DFT results

DFT (r2SCAN) run on Ti4Pt2In5 [P2/m] finished: occupation n_3d per Ti atom = 2.9, occupied Ti 3d band center relative to the Fermi level = -1.92 eV, occupation n_5d per Pt atom = 8.9, occupied Pt 5d band center relative to the Fermi level = -4.27 eV, occupation n_5s per In atom = 1.1, occupied In 5s band center relative to the Fermi level = -6.13 eV
r²SCAN+rVV10 run on Pd2SnTe3 [P-3m1] finished: occupation n_5s per Te atom = 1.8, occupied Te 5s band center relative to the Fermi level = -11.76 eV, occupation n_5p per Te atom = 4.1, occupied Te 5p band center relative to the Fermi level = -3.51 eV
r²SCAN shifted to the HSE06 gap run on F6GeSn [C2/c] finished: long-wavelength index of refraction = 1.63, high-frequency dielectric constant ε∞ = 2.65, real part of the complex refractive index at 589 nm = 1.65, long-wavelength birefringence = 0.019, birefringence at 589 nm = 0.022, Abbe coefficient = 38
DFT (r2SCAN) run on In2PdSn4Sr2 [I4/mmm], Mössbauer signal from 119Sn nuclei finished: Sn isomer shift δ (vs. CaSnO3 or SnO2) = 2.38 mm/s, quadrupolar splitting for Sn = 0.43 mm/s, EFG Vzz (Sn) = -5.21 ×10²¹ V/m², η of the EFG at Sn = 0.06
r²SCAN+rVV10 run on AgTe2Y [Amm2] finished: reflectivity (450 nm) = 33 %, reflectivity (550 nm) = 36 %, reflectivity (633 nm) = 36 %, reflectivity (650 nm) = 36 %
DFT (r2SCAN) run on Ba2Ag4In3Sn [P-4m2] finished: crystallographic density Dx = 7.19 g/cm3
DFT (r2SCAN) run on O5V2 [Fdd2] finished: occupation n_3d per V atom = 2.9, vanadium 3d band centre (filled states only, valence band top at zero) = -2.62 eV, occupation n_2p per O atom = 4.7, oxygen 2p band centre (filled states only, valence band top at zero) = -1.69 eV
DFT (r2SCAN) run on F6Fr2KZn [Fm-3m] finished: mean Bader basin volume V_Bader of Fr = 36.6 Å³, mean Bader basin volume V_Bader of K = 18.2 Å³, mean Bader basin volume V_Bader of Zn = 7.4 Å³, mean Bader basin volume V_Bader of F = 15.0 Å³
DFT (r2SCAN) run on Ga3AlN4 [P-43m] finished: stiffness matrix element C11 = 290 GPa, stiffness matrix element C12 = 155 GPa, stiffness matrix element C44 = 168 GPa
DFT (r2SCAN) run on Au3MnZn [P21/m] finished: Mn 3d projected DOS at the Fermi level (states/eV per Mn atom) = 0.30, Au 5d projected DOS at the Fermi level (states/eV per Au atom) = 0.054, Zn 3d projected DOS at the Fermi level (states/eV per Zn atom) = 0.005
DFT (r2SCAN) run on Au3BiSn2 [P21/m] finished: Au 5d projected DOS at the Fermi level (states/eV per Au atom) = 0.10, Sn 5s projected DOS at the Fermi level (states/eV per Sn atom) = 0.089, Sn 5p projected DOS at the Fermi level (states/eV per Sn atom) = 0.50, Bi 6s projected DOS at the Fermi level (states/eV per Bi atom) = 0.020, Bi 6p projected DOS at the Fermi level (states/eV per Bi atom) = 0.70
r²SCAN shifted to the HSE06 gap run on CuZnP2O7 [P-1] finished: optical absorption edge at 1 μm⁻¹ (direct transitions only) = 4.23 eV, calculated absorption onset relative to the band gap = 0.06 eV, optical absorption edge at 10 μm⁻¹ (direct transitions only) = 4.35 eV, 589 nm absorption coefficient due to k-conserving transitions = 0.00 per μm, maximum theoretical PV efficiency for a 0.5-micrometer-thick absorber (direct absorption only) = 0.0 %
DFT (r2SCAN) run on BCa3N3 [P63/m] finished: modulus of the boron nuclear quadrupole coupling e²Qq/h = 2.30 MHz, highest nuclear quadrupole resonance frequency of boron = 1.15 MHz, EFG Vzz (N) = -3.55 ×10²¹ V/m², η of the EFG at N = 0.45, modulus of the nitrogen nuclear quadrupole coupling e²Qq/h = 1.76 MHz, highest nuclear quadrupole resonance frequency of nitrogen = 1.51 MHz
DFT (r2SCAN) run on ThSi2-type Si2Yb finished: mean atomic volume = 18.8 A^3/atom
DFT (r2SCAN) run on Ruddlesden–Popper NaO4SmTi [P4/nmm] (remark: 4f levels left out) finished: ∂Eg/∂p = 21.6 meV/GPa, calculated volume deformation potential of the band gap aV = -2.72 eV, calculated logarithmic volume derivative of the minimum direct bandgap = -3.64 eV, bulk modulus of elasticity = 126 GPa
DFT (r2SCAN) run on Li3N3NbSr [R-3] finished: VB1–VB2 splitting = 0.13 eV
DFT (r2SCAN) run on BaPtP [P213] finished: DOS at EF = 0.31 per eV per atom
DFT (r2SCAN) run on CaGa4Mn [Pmma] finished: incompressibility = 57 GPa
DFT (r2SCAN) run on As4La3Ni2Rh2 [P-3m1] finished: reflectivity (450 nm) = 40 %, reflectivity (550 nm) = 43 %, reflectivity (633 nm) = 45 %, reflectivity (650 nm) = 45 %
DFT (r2SCAN) run on Sr2AuIn7 [P4mm] (remark: metallic, and in good metals electrons carry most of the heat) finished: Pugh's ratio B/G = 2.71, longitudinal wave speed cL = 3.19 km/s, shear wave velocity = 1.59 km/s, average acoustic velocity = 1.78 km/s, ΘD = 175 K, κL,min = 0.39 W/(m·K)
DFT (r2SCAN) run on IrRh3Zn4 [P4/mmm] finished: ρλ product along the least favorable axis = 10.1 ×10⁻¹⁶ Ω m²
DFT (r2SCAN) run on Ga5Rh4Ru [P4/mmm] finished: L* = 74, a* (CIELAB colour) = -1, b* value = 1, C* value in CIELAB color space = 1
DFT (r2SCAN) run on Sc2SnY [P4/mmm] finished: EFG Vzz (Y) = -4.33 ×10²¹ V/m², η of the EFG at Y = 0.00, EFG Vzz (Sc) = -3.47 ×10²¹ V/m², η of the EFG at Sc = 0.09, modulus of the scandium nuclear quadrupole coupling e²Qq/h = 18.5 MHz, highest nuclear quadrupole resonance frequency of scandium = 3.95 MHz
r²SCAN shifted to the HSE06 gap + spin-orbit coupling run on Ac2F2STe [P-3m1] finished: long-wavelength index of refraction = 2.32, high-frequency dielectric constant ε∞ = 5.39, real part of the complex refractive index at 589 nm = 2.48, long-wavelength birefringence = 0.085, birefringence at 589 nm = 0.051, optical absorption edge at 1 μm⁻¹ (direct transitions only) = 2.34 eV